DFT results

Formula; Symmetry; System; Method; Remark; Result
gas-phase reaction Bi(SiH3)3 → Bi(SiH3)2 + SiH3; -; -; a collision-limit estimate on r²SCAN-D4//PBE0-D3(BJ); not checked against measurements; "log10(k∞,max/s⁻¹) at 200 °C -4.4; log10(k∞,max/s⁻¹) at 300 °C -0.4; log10(k∞,max/s⁻¹) at 400 °C 2.4"
a-InGaZnO4 obtained at a quenching rate of 3 K ps⁻¹; -; "In atom (neighbours O at 2.10, 2.15, 2.15, 2.15, 2.21 and 2.52 Å; nearest metal Zn at 2.92 Å; 3.08 Å from the defect) at interstitial H (charge 0; as H on metal; nearest metals Zn at 1.8 Å, Zn at 2.1 Å, In at 2.6 Å, Zn at 2.8 Å and In at 3.1 Å)"; LAK on r²SCAN geometries; "a learned potential made the glass; the structure isn't a minimum in HSE06; this form is never the stable one in HSE06"; "s-like net spin within the atom's PAW radius -0.001 electrons; p-projected spin density integrated over the atomic PAW sphere -0.001 electrons; d-orbital spin population in the atom's PAW sphere 0.000 electrons"
amorphous indium zinc oxide with an atomic In:Zn ratio of 1:2; -; "Zn atom (bonded to 4 O; 2.49 Å from the defect) at interstitial H (charge -1; as a hydroxyl; nearest metals Zn at 2.5 Å, Zn at 2.5 Å, Zn at 2.7 Å, In at 2.9 Å and Zn at 3.1 Å)"; HSE06 on r²SCAN geometries; "such values missed their lab check; a learned potential made the glass; it may ionize in a larger cell; metals trap two of the electrons, and in HSE06 such forms are almost never as stable as charge +1; includes a lasting rearrangement of the glass; the sign means little, as η is near 1"; ⁶⁷Zn quadrupolar coupling constant C_Q -15.4 MHz
iridium; Fm-3m, No. 225; Au substituting for Ir at the unstable stacking fault for 1/6[11-2] slip on (111); PBEsol on r²SCAN geometries; not checked against measurements; segregation energy at the site closest to the fault plane (negative = bound) -0.316 eV
reaction Ru(C6H6)(chd)(g) + 6 N2H4(g) → Ru(s) + 12 HCN(g) + 13 H2(g); -; chd: 1,3-cyclohexadiene; RPBE//rev-vdW-DF2; this method missed its lab check, putting depositions too far uphill; "ΔE_elec of reaction 11.00 eV; Gibbs reaction energy at 200 °C, all gases at 1 bar each -4.90 eV; Gibbs reaction energy at 300 °C, all gases at 1 bar each -7.45 eV; Gibbs reaction energy at 400 °C, all gases at 1 bar each -10.05 eV"
SiH2 adsorbed on amorphous SiO2 with 4.1 OH per nm²; -; coverage 0.69 per nm², reacted: its Si on 1 O and 1 Si, inserted into a surface bond, and in the surface 1 Si-O bond opened; r²SCAN+rVV10; "this method missed its lab check; one small patch, and a learned potential made the glass; the surface is metastable, as it has a lower form; other products may be lower"; E_ads for reactive adsorption from the gas phase (negative if exothermic) -3.19 eV
an O vacancy near the interface of amorphous HfO2 on amorphous InGa3Zn2O8; -; 2.0 Å into the amorphous HfO2 from interface 1, at a site bonded to 3 Hf + 1 Zn, Fermi level at the VBM of amorphous InGa3Zn2O8, against O2 molecules; hybrid DFT (HSE06); "one site in one model; a charge may be bound only by the small cell; not checked against measurements"; formation energy (q = +1) 1.58 eV
m-hafnium dioxide; -; O interstitial (O_i), charge +1, spin 1/2, about C1 symmetry, nucleus: Hf with 7 O at 2.05 to 2.26 Å, 3.22 Å from the atom with the most spin; DD-PBE0 on HSE06 geometries; -; atomic spin population (Voronoi partitioning) -0.002 electrons
hydrogenated amorphous silicon nitride (SiN:H) with 20% H (modelled as Si44N62H26); -; reaction Si-H + HBr → Si-Br + H2 of one molecule with one Si-H bond, at one 1.47 Å bond picked for a low transition state, with the attacked Si bonded to 1 H and 3 N, and the leaving H to 1 Si, before the molecule comes; r²SCAN+rVV10; the glass is a bond-switching model; "Bader atomic charge Q of the attacked silicon centre 2.96 e; partial charge (Bader) on the leaving H -0.66 e"
gas-phase abstraction Rh(acac)(cod) + OH → Rh(CH3C(O)CHC(CH2)O)(cod) + H2O; -; acac: acetylacetonate, cod: 1,5-cyclooctadiene; PBE0-D3(BJ)//ωB97X-D3(BJ); the same calculation in ωB97M-V missed its lab check on transition metals' reaction enthalpies; enthalpy of reaction at 298 K -98.9 kJ mol⁻¹
clean Co(0001) surface; -; "reaction [C2H3O2]* + HfCl4 → Cl* + [C2H3O2]HfCl3* at a full inhibitor layer of acetic acid (bound by AcOH → C2H3O2* + ½ H2; 6.8 per nm²), less one molecule per cell,, at a gas pressure of 10 Pa, in a 1.47 nm² simulation cell"; transition-state theory on rev-vdW-DF2//r²SCAN+rVV10; "not checked against measurements; from a constrained structure, not a true saddle; with estimated vibrations"; "Arrhenius activation energy referenced to the adsorbed state at 250 °C 0.41 eV; log10[k(250 °C)/s⁻¹] for the adsorbed precursor state reacting 9.2; log10 of the reverse rate constant in s⁻¹ at 250 °C 10.7; log10 of the site-normalised forward rate (s⁻¹) at 250 °C, reverse step neglected 4.1"
amorphous 1:3:2 indium-gallium-zinc oxide; -; "Zn atom (bonded to 5 O; to 4 O without the defect; 2.75 Å from the defect) at interstitial H (charge +1; as a hydroxyl; nearest metals Zn at 2.4 Å, Zn at 2.5 Å, In at 2.6 Å, Zn at 2.7 Å and Zn at 3.0 Å)"; HSE06 on r²SCAN geometries; "such values missed their lab check; a learned potential made the glass"; ⁶⁷Zn quadrupolar coupling constant C_Q 30.3 MHz